First-principles data

## HfTiSnS₆ (Cm), neutral point defect V_S (next to 1 Sn and 2 Ti), 27-atom simulation cell, with respect to the elemental phases
r²SCAN+D3(BJ) results
E_form: 2.03 eV

## Ti₃ZnAl(110) surface (Cmcm), 7.6-Å-thick slab
vdW-DF-cx results
remark: doubtful: it includes the strain energy of another functional's geometry
surface formation energy: 2.21 J/m²

## Ca₂MgCu₄ (I4/mcm), point defect Sc_Mg, 1 out of 4
AM05 results
electronic density of states near the Fermi level (within about 0.4 eV): 0.538 states/eV per atom

## VMo₃(110) surface (Fm3̄m), 6.5-Å-thick slab
DFT-r2SCAN results
average nearest-neighbor distance: 2.632 angstrom
slab thickness between the outermost nuclei: 4.285 angstrom
shortest interatomic distance: 2.616 angstrom